First-principles data

Task: estimate the DFT (r2SCAN) result for the (022̄1) facet of Ca₂Mg₃P₄Zn (P3̄m1).
Answer: surface energy 0.63 J/m^2